At the LAK with a full core hole on r²SCAN geometries level, an O atom (neighbours Ga at 1.85 Å (which has 4 O), Zn at 1.96 Å (4 O), In at 2.04 Å (5 O)) in InGaZnO$_4$ in a low-density amorphous state at 4.75 g/cm³ (defect-free, quenched sample 4, 1 eV broadening, energy scale calibrated to ZnO's measured peak) (remark: not checked against measurements; a learned potential made the glass) shows an O K-edge peak absorption cross section (single peak) of 1.06 Mb.